amorphous gallium zinc oxide with an atomic Ga:Zn ratio of 1:5, O atom (neighbours Ga at 1.94 Å (which has 3 O), Zn at 1.99 Å (4 O), Zn at 2.04 Å (4 O), Zn at 2.05 Å (4 O); 3.47 Å from the defect) at an O vacancy holding one H (charge -1; as H on metal; the missing O was bonded to 1 Ga and 3 Zn; nearest metals Ga at 1.6 Å, Zn at 1.7 Å, Zn at 2.1 Å, Zn at 2.2 Å and Zn at 3.0 Å)
functional: HSE06 on r2SCAN geometries
remark: such values missed their lab check; a learned potential made the glass; it may ionize in a larger cell; metals trap two of the electrons, and in HSE06 such forms are almost never as stable as charge +1
electric quadrupole coupling constant C_Q of the O-17 nucleus: 1.81 MHz
η (EFG): 0.18

Si3H8* → SiH3SiH2* + SiH3* on Co-precovered, Si-terminated CoSi2(111) (5.4 Co/nm²), supercell area of 1.12 nm²
functional: harmonic transition-state theory on RPBE//rev-vdW-DF2
remark: the program warned about an electronic state; the path may rise further; only an estimate, as no saddle converged
log10 of the reverse reaction rate per site in s⁻¹ at unit coverages and 300 °C: -8.9
log10 of the reactive uptake coefficient per gas-surface collision at T = 300 °C: 0.0

MoOBr(ads) on Mo5Si3(110) with Si termination
functional: r2SCAN+rVV10//rev-vdW-DF2
remark: the same calculation in rev-vdW-DF2 missed its lab check on binding energies
harmonic Gibbs free energy of adsorption at 10 Pa and 200 °C: -3.55 eV
harmonic Gibbs free energy of adsorption at 10 Pa and 300 °C: -3.25 eV
harmonic Gibbs free energy of adsorption at 10 Pa and 400 °C: -2.95 eV

the reaction TiF4* + Al* → TiF3* + AlF* on Al-terminated Al3Ti(110) precovered with 17.1 Al per nm², 1.4 nm² cell
functional: harmonic transition-state theory on r2SCAN+rVV10//rev-vdW-DF2
remark: the same calculation in rev-vdW-DF2 missed its lab check on clean surfaces' barriers; the surface itself rearranges; the layer rearranges into a higher form than its reference, and a lower one may exist; a structure isn't fully relaxed; the barrier may be too low, as DFT didn't follow the whole path; DFT didn't follow the whole path; may be too fast, as any rise to the separated fragments isn't counted
common logarithm of the rate constant of the forward reaction in s⁻¹ per site, at 200 °C and unit coverages: 11.4
common logarithm of the rate constant of the forward reaction in s⁻¹ per site, at 300 °C and unit coverages: 11.6
common logarithm of the rate constant of the forward reaction in s⁻¹ per site, at 400 °C and unit coverages: 11.7

gaseous VH(vinyl)3, name: hydridotrivinylvanadium
functional: ωB97M-V//ωB97X-D3(BJ)
energy of the optimised, rearranged cation relative to the vertically ionised molecule: -3.31 eV
anion relaxation energy, E(rearranged minimum) − E(neutral geometry): -1.33 eV

S at a subsurface interstitial site of Rh(100), 1.7 × 10¹⁴ S atoms/cm², most stable position in the 2.15–4.3 Å depth range
functional: r2SCAN+rVV10 on rescaled rev-vdW-DF2 geometries
remark: the same calculation in rev-vdW-DF2 missed its lab check on pure metals
absorption energy (S referenced to gas-phase H2S − H2, negative = exothermic): 1.59 eV
energy relative to adsorbed S: 4.67 eV

amorphous In-Ga-Zn-O (In:Ga:Zn = 1:3:2), O atom (neighbours Zn at 1.92 Å (which has 4 O), Zn at 2.03 Å (4 O), In at 2.05 Å (4 O)), quenched structure 7, no defects, broadening of 1 eV, energy axis shifted so the ZnO peak matches experiment
functional: LAK with a full core hole on r2SCAN geometries
remark: such values missed their lab check; a learned potential made the glass
oxygen K-edge XAS onset (0.25 Mb cross-section threshold): 531.23 eV
center of mass of the O K-edge XAS spectrum between 528 and 548 eV: 538.08 eV
oxygen K-edge absorption peak energy (1st of 2 peaks): 534.0 eV
O K-edge XAS peak position (peak 2 of 2): 537.7 eV

zirconium ad-atom on a single freestanding sheet of 2H-phase MoSe2
functional: HSE06
remark: the same atoms are lower as another defect; not checked against measurements
binding energy of the free neutral atom to the sheet (positive if bound): 2.01 eV